Calculated properties

fcc silver / PBEsol / N(E) within ~0.4 eV of EF: 0.277 states/eV per atom / orientationally averaged unscreened plasma frequency: 9.218 eV / direction-averaged resistivity scaling figure of merit (ρ0λ): 8.346 10⁻¹⁶ Ω m²; vs measured: plasma energy = 9 eV
half-Heusler MnPtSb, neutral Pt antisite on the Sb site, 24-atom cell / optB88-vdW / N(E) within ~0.4 eV of EF: 0.438 states/eV per atom / spin polarization near the Fermi level: 12.18 % / net μ_spin per cell: 32.11 Bohr magnetons / largest local magnetic moment (spin contribution): 3.840 Bohr magnetons
Fe₃Co₃O₈ (R3̄m) / PW91 / N(E) within ~0.4 eV of EF: 0.655 states/eV per atom / spin polarization near the Fermi level: -88.97 % / largest local magnetic moment (spin contribution): 2.301 Bohr magnetons
NbTaS₃Se (Pm) / PBE+D3(BJ) (remark: doubtful) / N(E) within ~0.4 eV of EF: 0.645 states/eV per atom
NbMoS₄ (P6̄m2), Mo-site Bi, 1 in 4 / GFN1-xTB (tight binding) (remark: doubtful: it relaxed to a cell whose proportions differ from the given one's by over 8%) / N(E) within ~0.4 eV of EF: 0.669 states/eV per atom
Ca₂Mg₂CdCuS₆ (P31m) / BLYP (remark: doubtful) / N(E) within ~0.4 eV of EF: 0.354 states/eV per atom
Ca₂Y₂CAs₂ (P6̄m2), As-site Se, 25% Se / MS2 (remark: doubtful) / N(E) within ~0.4 eV of EF: 0.290 states/eV per atom
InAl₃C₃ (P6̄m2), In-site Tl, 1 in 4 / r2SCAN / N(E) within ~0.4 eV of EF: 0.206 states/eV per atom
rhodium (Rh) (Fm3̄m) / revPBE / N(E) within ~0.4 eV of EF: 1.351 states/eV per atom
TaWS₂Se₂ (P3m1), neutral vacancy on the Ta sublattice, 24-atom cell / TPSS / N(E) within ~0.4 eV of EF: 0.259 states/eV per atom
TiNbO4 (I-4m2) / PBE (remark: doubtful) / N(E) within ~0.4 eV of EF: 0.511 states/eV per atom / spin polarization near the Fermi level: 53.73 %
AlCu (R3̄m) / PBEsol / N(E) within ~0.4 eV of EF: 0.327 states/eV per atom
ZrTi2N3 (P-3m1), neutral Ti vacancy, 24-atom cell / PBEsol / N(E) within ~0.4 eV of EF: 0.337 states/eV per atom
trichromium silicide (Cr₃Si) (Pm3̄n) / revPBE / N(E) within ~0.4 eV of EF: 0.719 states/eV per atom
Zr₃C₂N (Immm) / PBEsol / N(E) within ~0.4 eV of EF: 0.214 states/eV per atom
MoTaS₄ (P6̄m2) / vdW-DF-C09 / N(E) within ~0.4 eV of EF: 0.333 states/eV per atom